Computed values

r²SCAN run on rhombohedral B2 O6 Sc1 Y1 (space group R-3) finished: volume = 10.9 Å3/atom